Computed values

When the Ru-decorated Σ9 (114)[1-10] symmetric tilt grain boundary in fcc Rh (0.82 solute atoms per nm²) is calculated with RPBE (remark: the same calculation in r2SCAN missed its lab check), the solute segregation energy from its most stable site in bulk Rh to the most favourable segregation site (negative for exothermic segregation) is -0.04 eV.